Relaxed structures from a DFT study of interstitial O near the interface of Al2O3 on Si(001)

They can include metastable forms and reference structures, such as a clean host or a free molecule. Learned potentials proposed many of the starting structures, and made any amorphous part.

A periodic cell (Al54H4O94Si104), relaxed in r2SCAN:
256
Lattice="10.8885 0 0 0 10.8885 0 0.0498 0.3116 31.9149" pbc="T T T"
O 9.625 1.638 0.016
O 3.98 6.969 0.192
O 1.217 3.708 0.409
Si 8.258 2.526 0.538
Si 5.945 10.337 0.457
Si 0.203 5.039 0.619
Si 5.12 5.84 0.55
Si 7.682 8.674 0.627
Si 10.618 0.446 0.66
Si 2.927 8.07 0.784
Si 6.8 1.237 1.821
Si 9.474 9.605 1.827
Si 4.066 4.114 1.853
Si 9.42 4.087 1.93
Si 1.337 6.744 1.872
Si 6.761 6.92 1.878
Si 4.233 9.579 1.953
Si 1.214 1.37 2.217
Si 5.476 2.735 3.131
Si 10.879 8.204 3.146
Si 2.857 0.085 3.247
Si 8.132 5.543 3.215
Si 8.185 0.047 3.301
Si 2.728 5.46 3.27
Si 10.814 2.868 3.399
Si 5.482 8.214 3.371
Si 1.349 9.591 4.535
Si 4.138 1.476 4.627
Si 6.787 4.135 4.551
Si 4.072 6.843 4.639
Si 9.516 6.898 4.584
Si 9.507 1.394 4.697
Si 1.373 4.185 4.695
Si 6.846 9.582 4.691
Si 2.727 8.251 5.948
Si 5.472 0.091 6
Si 2.739 2.792 6
Si 8.152 2.827 5.979
Si 5.453 5.488 5.963
Si 10.886 5.567 5.99
Si 8.202 8.227 6.02
Si 0.039 10.939 5.973
Si 1.381 1.42 7.35
Si 4.097 4.166 7.344
Si 9.532 4.179 7.337
Si 1.366 6.924 7.349
Si 6.814 6.855 7.34
Si 4.085 9.604 7.329
Si 6.822 1.457 7.367
Si 9.565 9.605 7.354
Si 8.211 0.094 8.704
Si 5.456 2.83 8.709
Si 10.893 2.801 8.691
Si 2.75 5.546 8.688
Si 8.186 5.529 8.715
Si 5.457 8.242 8.689
Si 0.029 8.277 8.724
Si 2.735 10.952 8.711
Si 4.098 1.448 10.036
Si 1.372 4.182 10.03
Si 6.837 9.613 10.042
Si 9.547 1.454 10.101
Si 6.828 4.176 10.079
Si 4.111 6.888 10.078
Si 9.541 6.926 10.056
Si 1.372 9.621 10.109
Si 5.502 0.127 11.373
Si 2.727 2.802 11.379
Si 0.023 5.566 11.379
Si 2.742 8.243 11.435
Si 8.191 8.274 11.441
Si 8.158 2.809 11.454
Si 5.517 5.565 11.451
Si 10.899 10.982 11.486
Si 4.14 4.129 12.696
Si 9.521 4.248 12.721
Si 4.162 9.642 12.686
Si 6.81 1.435 12.848
Si 1.387 1.48 12.813
Si 1.361 6.885 12.795
Si 6.885 6.926 12.864
Si 9.498 9.637 12.861
Si 2.807 5.474 14.018
Si 10.832 2.904 14.068
Si 5.516 8.389 14.116
Si 2.838 10.957 14.069
Si 5.428 2.82 14.173
Si 8.258 5.536 14.238
Si 10.86 8.238 14.177
Si 8.134 10.996 14.292
Si 4.133 6.937 15.264
Si 1.426 4.155 15.381
Si 1.412 9.649 15.377
Si 9.484 1.626 15.531
Si 6.806 4.161 15.536
Si 4.082 1.436 15.571
Si 9.581 6.91 15.698
Si 6.746 9.653 15.742
Si 0.435 0.572 16.445
Si 2.146 2.25 16.594
Si 2.662 8.118 16.617
Si 5.672 5.871 16.65
Si 0.508 5.782 16.77
Si 7.962 8.072 17.047
Si 5.58 0.416 17.122
Si 7.943 2.714 17.051
O 1.562 6.998 17.162
O 6.849 6.86 17.289
O 6.958 1.37 17.521
H 4.874 5.324 17.763
O 3.603 8.712 17.772
H 0.102 0.269 17.862
O 0.425 5.021 18.212
O 2.226 2.342 18.25
O 8.521 8.739 18.401
O 8.285 3.368 18.46
O 5.171 0.381 18.749
Al 1.639 0.86 19.32
Al 1.081 3.635 19.263
O 1.552 10.036 19.256
Al 7.029 0.897 19.434
Al 3.77 8.283 19.441
O 5.48 7.66 19.537
O 8.792 0.631 19.61
O 2.525 4.688 19.572
O 0.355 2.058 19.672
O 5.434 4.738 19.817
Al 1.194 6.061 19.762
O 7.95 5.645 19.857
Al 8.666 9.647 19.937
Al 6.283 6.194 19.996
O 2.285 7.487 19.99
O 10.726 7.222 20.095
Al 7.658 3.805 20.151
O 6.6 2.327 20.311
Al 0.895 8.803 20.349
O 6.92 10.166 20.3
Al 4.442 0.2 20.446
O 2.899 1.045 20.554
Al 9.851 1.617 20.639
Al 3.924 4.455 20.57
O 0.317 4.687 20.586
Al 9.152 6.659 20.714
O 4.312 9.389 20.718
O 10.214 9.667 20.773
Al 6.064 8.698 20.988
O 8.125 8.14 21.095
O 9.092 3.152 21.158
O 4.155 3.052 21.601
O 6.107 6.712 21.736
O 5.265 0.751 21.917
O 10.667 0.968 22.045
O 6.957 4.103 22.04
O 3.433 5.519 22.003
Al 2.846 1.931 22.093
Al 5.87 2.535 22.06
O 1.41 9.253 22.094
Al 10.483 4.461 22.161
O 9.12 5.705 22.232
O 1.566 3.149 22.404
Al 10.665 10.071 22.504
Al 4.67 6.523 22.726
O 6.283 9.175 22.753
O 7.382 1.719 22.909
Al 8.238 8.498 22.91
Al 6.712 10.97 22.91
Al 8.355 3.156 22.975
Al 2.213 4.676 23.009
O 0.762 5.643 23.047
Al 7.258 5.609 23.097
O 4.007 8.023 23.24
O 10.032 8.337 23.157
O 8.438 10.294 23.171
O 2.221 0.927 23.377
O 10.1 3.195 23.45
Al 2.45 8.829 23.406
Al 0.477 1.836 23.54
O 5.283 2.775 23.924
O 5.523 5.613 23.934
Al 0.053 7.034 23.93
O 7.691 7.166 23.945
O 10.818 10.856 24.25
O 7.966 4.378 24.317
Al 5.003 9.224 24.273
O 3.019 4.197 24.481
O 5.754 10.874 24.49
O 1.491 7.891 24.561
Al 4.799 4.26 24.692
O 3.218 9.79 24.742
Al 9.177 10.577 24.798
Al 5.103 1.479 25.075
Al 2.167 0.484 25.162
O 1.088 2.112 25.328
O 10.289 6.158 25.315
Al 8.901 5.076 25.603
Al 7.426 7.722 25.633
O 5.727 8.303 25.606
O 8.509 9.133 25.563
O 3.49 1.62 25.712
Al 2.404 3.15 25.919
O 8.503 0.721 26.065
Al 2.046 8.525 26.187
O 5.917 2.15 26.498
O 4.611 4.479 26.451
O 7.827 6.175 26.481
O 1.551 10.278 26.562
O 1.906 4.918 26.655
O 3.504 7.522 26.714
O 9.93 4.228 26.794
Al 0.317 5.79 26.854
Al 3.497 5.798 26.999
Al 7.37 1.479 27.126
O 0.783 7.565 27.095
Al 8.207 9.88 27.227
Al 5.231 8.208 27.386
O 7.282 8.39 27.581
Al 4.821 2.969 27.687
O 9.89 9.851 27.709
O 2.956 3.019 27.829
Al 9.723 2.978 27.991
Al 0.606 10.806 28.015
O 7.993 2.729 28.142
O 7.078 10.979 28.146
Al 7.664 6.729 28.203
O 5.735 6.689 28.291
Al 10.602 8.321 28.281
O 4.706 9.533 28.312
O 10.654 1.513 28.429
Al 1.947 4.404 28.646
O 0.481 5.396 28.627
O 9.431 7.137 28.74
O 4.675 1.528 28.833
O 3.372 5.499 28.77
O 5.679 3.947 28.927
O 2.114 0.473 29.121
Al 5.497 10.85 29.056
O 8.034 5.328 29.283
O 0.74 9.323 29.252
Al 5.039 5.533 29.404
Al 3.026 1.927 29.471
Al 7.354 3.736 29.504
Al 9.856 5.504 29.619
O 9.864 3.582 29.679
O 1.561 3.097 29.796
Al 0.06 2.224 30.125
Al 1.639 10.242 30.369
O 5.701 10.792 30.806
H 3.179 4.781 30.977
O 5.642 5.663 31.016
O 0.522 0.615 31.097
O 7.485 3.212 31.144
O 10.462 5.919 31.206
H 8.137 8.57 31.166
O 3.317 2.245 31.283
O 2.363 9.327 31.567
Si 2.863 3.67 31.903

A periodic cell (Al54H4O94Si104), relaxed in r2SCAN:
256
Lattice="10.8885 0 0 0 10.8885 0 0.0498 0.3116 31.9149" pbc="T T T"
O 9.332 1.395 0.014
O 1.284 4.327 0.029
O 3.906 6.973 0.199
Si 0.07 5.336 0.543
Si 5.875 10.366 0.495
O 2.139 1.825 0.607
Si 8.119 2.496 0.573
Si 5.061 5.862 0.569
Si 10.386 0.214 0.738
Si 7.579 8.672 0.66
Si 2.902 8.094 0.839
H 3.356 3.361 1.138
Si 9.431 4.082 1.829
Si 1.247 1.268 1.917
Si 6.685 1.259 1.905
Si 1.258 6.844 1.935
Si 6.706 6.904 1.884
Si 4.12 4.261 1.996
Si 9.296 9.515 1.977
Si 4.195 9.593 2.012
Si 5.426 2.773 3.244
Si 10.857 2.796 3.234
Si 8.112 5.5 3.182
Si 2.722 0.04 3.271
Si 2.643 5.514 3.322
Si 10.804 8.218 3.262
Si 8.086 0.068 3.378
Si 5.45 8.208 3.397
Si 9.519 1.439 4.641
Si 4.034 1.454 4.63
Si 6.794 4.135 4.599
Si 9.452 6.85 4.617
Si 1.319 9.579 4.611
Si 1.299 4.142 4.654
Si 4.023 6.862 4.677
Si 6.775 9.577 4.748
Si 5.387 0.089 6.023
Si 10.874 0.068 5.983
Si 2.672 2.79 6.005
Si 8.157 2.81 5.992
Si 5.419 5.49 5.976
Si 10.837 5.518 5.997
Si 2.672 8.237 6.007
Si 8.15 8.21 6.045
Si 4.054 4.154 7.342
Si 1.327 1.423 7.372
Si 6.784 1.45 7.36
Si 9.496 4.163 7.375
Si 1.322 6.88 7.366
Si 6.763 6.852 7.372
Si 4.029 9.6 7.372
Si 9.525 9.602 7.357
Si 5.419 2.821 8.708
Si 10.854 2.792 8.727
Si 2.71 5.521 8.707
Si 8.143 5.521 8.735
Si 5.41 8.239 8.719
Si 10.876 8.262 8.725
Si 2.682 10.955 8.737
Si 8.162 10.968 8.711
Si 4.063 1.445 10.047
Si 9.501 1.437 10.115
Si 1.341 4.166 10.06
Si 6.784 4.164 10.09
Si 4.067 6.873 10.095
Si 9.503 6.92 10.069
Si 1.326 9.607 10.12
Si 6.799 9.605 10.063
Si 5.463 0.122 11.387
Si 2.694 2.788 11.402
Si 10.876 5.561 11.393
Si 2.701 8.233 11.448
Si 8.118 2.798 11.466
Si 5.48 5.554 11.465
Si 8.155 8.264 11.457
Si 10.858 10.967 11.501
Si 4.107 4.118 12.711
Si 9.485 4.237 12.73
Si 4.125 9.632 12.695
Si 1.354 1.463 12.827
Si 1.324 6.878 12.811
Si 6.776 1.425 12.863
Si 6.851 6.915 12.876
Si 9.464 9.623 12.878
Si 2.776 5.468 14.028
Si 10.802 2.895 14.074
Si 5.482 8.38 14.124
Si 2.804 10.94 14.086
Si 5.398 2.811 14.184
Si 10.827 8.229 14.197
Si 8.227 5.527 14.25
Si 8.105 10.986 14.305
Si 4.101 6.929 15.274
Si 1.398 4.147 15.388
Si 1.379 9.636 15.401
Si 9.461 1.616 15.539
Si 6.774 4.154 15.546
Si 4.06 1.421 15.578
Si 9.553 6.895 15.716
Si 6.721 9.637 15.75
Si 0.414 0.57 16.461
Si 2.129 2.245 16.594
Si 2.634 8.105 16.632
Si 5.641 5.864 16.659
Si 0.485 5.769 16.784
Si 7.924 2.711 17.045
Si 5.566 0.404 17.122
Si 7.934 8.058 17.06
O 1.541 6.982 17.203
O 6.82 6.844 17.322
O 6.944 1.362 17.527
H 4.829 5.329 17.767
O 3.588 8.707 17.776
H 0.092 0.288 17.887
O 0.409 5.005 18.23
O 2.221 2.341 18.255
O 8.496 8.733 18.415
O 8.265 3.364 18.459
O 5.173 0.368 18.758
Al 1.642 0.86 19.315
Al 1.103 3.63 19.263
O 1.563 10.034 19.266
Al 7.03 0.9 19.423
Al 3.765 8.296 19.444
O 2.55 4.697 19.543
O 5.477 7.678 19.538
O 8.796 0.633 19.611
O 0.367 2.062 19.696
Al 1.205 6.064 19.734
O 5.477 4.735 19.812
O 7.962 5.657 19.843
Al 8.67 9.656 19.937
Al 6.298 6.214 19.963
O 2.291 7.488 20.002
Al 7.637 3.817 20.133
O 10.732 7.222 20.081
O 6.601 2.322 20.315
Al 0.903 8.798 20.346
O 6.925 10.183 20.329
Al 4.447 0.199 20.445
O 2.906 1.046 20.55
Al 3.948 4.463 20.542
Al 9.848 1.627 20.638
O 0.371 4.691 20.609
Al 9.154 6.675 20.692
O 4.311 9.39 20.734
O 10.221 9.666 20.778
Al 6.064 8.705 20.989
O 9.088 3.168 21.146
O 8.133 8.149 21.092
O 4.168 3.065 21.581
O 6.116 6.717 21.721
O 5.252 0.759 21.929
Al 5.876 2.537 22.047
O 6.958 4.106 22.042
O 3.446 5.53 21.981
O 10.648 0.971 22.06
Al 2.884 1.925 22.087
Al 10.468 4.493 22.149
O 1.425 9.253 22.094
O 9.114 5.724 22.214
O 1.595 3.133 22.411
Al 10.691 10.07 22.502
Al 4.678 6.535 22.71
O 6.286 9.176 22.756
O 7.386 1.72 22.908
Al 8.258 8.499 22.895
Al 6.719 10.97 22.902
Al 8.361 3.16 22.959
Al 2.212 4.69 22.967
Al 7.27 5.615 23.082
O 0.759 5.651 23.058
O 10.047 8.336 23.164
O 8.444 10.288 23.193
O 4.013 8.029 23.26
O 2.242 0.921 23.37
O 10.11 3.217 23.429
Al 2.455 8.839 23.415
Al 0.501 1.873 23.498
O 5.272 2.779 23.904
O 5.529 5.629 23.929
O 7.703 7.173 23.929
Al 0.069 7.04 23.958
O 7.989 4.385 24.309
Al 5.02 9.224 24.276
O 10.869 10.822 24.26
O 3.018 4.228 24.452
O 5.751 10.877 24.484
O 1.5 7.909 24.577
Al 4.793 4.267 24.654
O 3.207 9.785 24.784
Al 9.223 10.541 24.796
Al 5.091 1.481 25.049
Al 2.137 0.497 25.153
O 1.073 2.136 25.293
O 10.308 6.173 25.352
Al 8.925 5.08 25.6
Al 7.457 7.719 25.61
O 5.775 8.335 25.615
O 8.577 9.1 25.589
O 3.483 1.642 25.7
Al 2.375 3.196 25.863
O 8.542 0.674 26.073
Al 2.095 8.556 26.186
O 5.964 2.15 26.445
O 4.599 4.462 26.431
O 7.802 6.157 26.445
O 1.94 4.978 26.637
O 1.559 10.322 26.613
O 3.562 7.561 26.706
O 9.959 4.257 26.829
Al 0.329 5.775 26.92
Al 3.514 5.839 26.97
Al 7.412 1.48 27.096
O 0.879 7.529 27.115
Al 8.235 9.882 27.23
Al 5.27 8.228 27.39
Al 4.919 3.028 27.609
O 7.327 8.397 27.611
O 2.811 2.99 27.735
O 9.9 9.841 27.771
Al 9.769 3.008 28.032
O 8.026 2.75 28.086
Al 0.582 10.791 28.071
Al 7.68 6.712 28.155
Al 10.652 8.289 28.236
O 7.119 11.005 28.159
O 5.77 6.696 28.263
O 4.752 9.561 28.316
O 10.644 1.536 28.55
O 9.544 6.989 28.51
O 4.695 1.533 28.717
Al 2.118 4.419 28.727
O 0.549 5.189 28.735
O 3.465 5.527 28.74
O 5.748 3.947 28.88
Al 3.035 1.832 29.089
Al 5.554 10.857 29.078
O 0.826 9.249 29.196
O 2.011 0.495 29.278
O 7.998 5.387 29.319
Al 5.121 5.533 29.391
Al 7.435 3.736 29.51
Al 9.832 5.509 29.631
O 9.7 3.578 29.741
O 2.568 3.258 30.13
Al 10.493 2.025 30.389
Al 1.488 10.174 30.462
O 5.635 10.909 30.832
O 5.543 5.623 31.04
O 7.383 3.174 31.142
O 0.107 11.111 31.108
O 10.239 6.217 31.165
H 8.095 8.624 31.2
Si 1.477 3.107 31.404
O 2.366 9.363 31.611

A periodic cell (Al54H4O94Si104, charge -1, net moment 1 μB), relaxed in r2SCAN:
256
Lattice="10.8885 0 0 0 10.8885 0 0.0498 0.3116 31.9149" pbc="T T T"
O 1.514 4.187 0.1
O 4.023 7.005 0.169
Si 8.336 2.556 0.535
Si 5.998 10.374 0.501
Si 2.589 3.061 0.633
Si 0.279 5.241 0.553
Si 5.141 5.87 0.561
Si 7.737 8.713 0.639
Si 10.687 0.451 0.685
Si 3.008 8.131 0.792
Si 6.881 1.278 1.85
Si 9.562 4.124 1.864
Si 4.15 4.216 1.932
Si 1.386 6.858 1.899
Si 6.818 6.936 1.868
Si 9.513 9.655 1.86
Si 1.426 1.508 1.978
Si 4.295 9.62 1.995
Si 2.843 0.104 3.241
Si 5.539 2.766 3.169
Si 8.221 5.55 3.175
Si 0.033 8.268 3.191
Si 8.23 0.079 3.347
Si 0.01 2.831 3.327
Si 2.741 5.529 3.312
Si 5.54 8.226 3.382
Si 4.161 1.482 4.613
Si 6.873 4.166 4.552
Si 9.561 6.917 4.583
Si 1.423 9.623 4.563
Si 9.58 1.452 4.686
Si 1.39 4.185 4.674
Si 4.12 6.879 4.668
Si 6.888 9.599 4.714
Si 0.082 0.082 5.969
Si 5.498 0.113 5.996
Si 2.78 2.814 5.982
Si 8.208 2.841 5.981
Si 5.51 5.509 5.956
Si 0.033 5.577 5.981
Si 8.248 8.238 6.024
Si 2.758 8.27 5.969
Si 1.421 1.447 7.348
Si 4.141 4.181 7.33
Si 9.57 4.202 7.344
Si 6.855 6.875 7.347
Si 4.12 9.627 7.339
Si 9.614 9.627 7.346
Si 6.857 1.478 7.36
Si 1.407 6.926 7.351
Si 2.767 0.088 8.707
Si 8.245 0.108 8.687
Si 0.044 2.82 8.684
Si 5.487 2.841 8.697
Si 8.22 5.548 8.714
Si 2.788 5.551 8.677
Si 0.065 8.287 8.711
Si 5.491 8.26 8.683
Si 4.128 1.467 10.036
Si 1.412 4.192 10.029
Si 6.875 9.627 10.034
Si 9.579 1.47 10.088
Si 6.856 4.19 10.069
Si 4.142 6.9 10.068
Si 9.574 6.946 10.053
Si 1.403 9.636 10.099
Si 5.533 0.139 11.357
Si 2.751 2.809 11.376
Si 8.185 2.82 11.435
Si 0.056 5.58 11.362
Si 5.544 5.577 11.436
Si 2.769 8.254 11.417
Si 8.217 8.286 11.431
Si 0.038 10.997 11.471
Si 4.165 4.143 12.687
Si 9.546 4.262 12.702
Si 4.19 9.653 12.668
Si 6.836 1.448 12.835
Si 1.409 1.491 12.809
Si 1.386 6.9 12.782
Si 9.523 9.652 12.848
Si 6.909 6.935 12.852
Si 2.827 5.487 14.002
Si 2.862 10.962 14.049
Si 10.848 2.915 14.05
Si 5.535 8.393 14.098
Si 5.452 2.829 14.157
Si 8.281 5.546 14.219
Si 10.881 8.248 14.157
Si 8.154 11.01 14.278
Si 4.152 6.945 15.257
Si 1.442 4.167 15.364
Si 1.438 9.65 15.359
Si 9.501 1.639 15.524
Si 6.831 4.17 15.523
Si 4.098 1.447 15.555
Si 9.598 6.923 15.685
Si 6.764 9.66 15.722
Si 0.465 0.582 16.413
Si 2.158 2.262 16.569
Si 5.694 5.878 16.635
Si 2.673 8.117 16.607
Si 0.519 5.789 16.754
Si 7.953 2.717 17.041
Si 7.97 8.08 17.035
Si 5.587 0.417 17.096
O 1.578 6.997 17.173
O 6.856 6.873 17.303
O 6.961 1.373 17.521
H 0.149 0.292 17.843
H 4.903 5.327 17.752
O 3.589 8.718 17.784
O 2.201 2.349 18.238
O 0.42 5.031 18.208
O 8.51 8.739 18.409
O 8.275 3.353 18.471
O 5.178 0.379 18.739
Al 1.07 3.627 19.24
Al 1.617 0.854 19.287
O 1.525 10.026 19.282
Al 7.013 0.896 19.413
Al 3.736 8.282 19.445
O 8.776 0.623 19.615
O 2.508 4.681 19.578
O 5.444 7.646 19.566
O 0.344 2.054 19.684
Al 1.167 6.052 19.744
O 5.42 4.716 19.831
O 7.924 5.632 19.862
Al 8.644 9.646 19.936
Al 6.258 6.181 19.998
O 2.258 7.478 20.006
Al 7.631 3.792 20.141
O 10.698 7.212 20.102
O 6.58 2.31 20.321
O 6.902 10.171 20.319
Al 4.431 0.205 20.424
Al 0.866 8.79 20.357
O 2.882 1.044 20.532
Al 9.834 1.612 20.636
Al 3.903 4.441 20.573
O 0.299 4.675 20.582
Al 9.121 6.654 20.708
O 4.288 9.396 20.715
O 10.182 9.65 20.793
Al 6.036 8.705 20.982
O 8.089 8.128 21.1
O 9.068 3.146 21.165
O 4.128 3.042 21.614
O 6.091 6.671 21.754
O 5.227 0.745 21.924
O 3.407 5.503 22.012
O 10.626 0.956 22.059
Al 2.824 1.903 22.084
Al 5.843 2.523 22.063
O 6.929 4.083 22.052
Al 10.442 4.452 22.145
O 1.377 9.235 22.11
O 9.089 5.703 22.233
O 1.543 3.121 22.414
Al 10.637 10.058 22.515
Al 4.644 6.506 22.733
O 6.243 9.159 22.757
O 7.349 1.704 22.924
Al 8.206 8.48 22.909
Al 6.676 10.956 22.91
Al 8.325 3.142 22.977
Al 2.181 4.657 23.002
O 0.728 5.622 23.05
Al 7.222 5.596 23.093
O 3.976 8.008 23.246
O 9.997 8.321 23.177
O 8.397 10.272 23.193
O 2.194 0.906 23.379
Al 2.416 8.803 23.416
Al 0.451 1.839 23.529
O 10.071 3.192 23.451
O 5.249 2.769 23.947
Al 10.908 7.009 23.934
O 5.487 5.605 23.958
O 7.652 7.154 23.95
O 7.936 4.366 24.32
Al 4.967 9.208 24.278
O 10.788 10.83 24.265
O 2.98 4.189 24.487
O 5.708 10.86 24.493
O 1.464 7.858 24.57
Al 4.757 4.253 24.709
O 3.175 9.762 24.765
Al 9.145 10.544 24.813
Al 5.058 1.463 25.082
Al 2.113 0.464 25.163
O 1.046 2.102 25.325
O 10.256 6.141 25.326
Al 8.867 5.062 25.606
Al 7.375 7.699 25.633
O 5.678 8.293 25.626
O 8.464 9.106 25.589
O 3.442 1.604 25.725
Al 2.358 3.148 25.91
O 8.465 0.689 26.08
Al 2.014 8.501 26.193
O 5.876 2.115 26.516
O 4.559 4.452 26.48
O 7.772 6.15 26.479
O 1.498 10.253 26.567
O 1.877 4.9 26.674
O 9.901 4.215 26.8
O 3.464 7.497 26.772
Al 0.286 5.761 26.868
Al 7.34 1.458 27.137
Al 3.451 5.77 27.072
O 0.755 7.534 27.097
Al 8.158 9.851 27.247
Al 5.192 8.191 27.417
O 7.224 8.365 27.608
Al 4.793 2.955 27.691
O 9.842 9.819 27.728
O 2.895 2.995 27.833
Al 9.702 2.961 27.997
Al 0.549 10.767 28.026
O 7.97 2.716 28.137
Al 7.618 6.697 28.199
O 7.042 10.967 28.171
O 5.674 6.644 28.293
Al 10.565 8.283 28.272
O 10.598 1.479 28.448
O 4.693 9.508 28.377
O 0.454 5.362 28.649
Al 1.886 4.352 28.732
O 9.394 7.088 28.677
O 4.611 1.51 28.847
O 5.669 3.903 28.937
O 3.331 5.414 28.859
O 2.084 0.401 29.095
Al 5.472 10.841 29.107
O 0.707 9.262 29.249
Al 2.926 1.893 29.334
O 7.984 5.324 29.31
Al 5.022 5.484 29.427
Al 7.353 3.712 29.519
Al 9.816 5.508 29.63
O 9.832 3.583 29.676
O 1.515 2.974 29.837
Al 10.846 2.167 30.178
Al 1.611 10.177 30.361
O 5.673 10.919 30.858
O 5.576 5.571 31.042
O 0.501 0.53 31.075
O 7.493 3.17 31.149
O 3.478 2.552 31.209
O 10.42 6.058 31.171
H 8.187 8.639 31.165
H 4.415 2.388 31.405
O 2.467 9.361 31.532
O 9.757 1.973 31.863
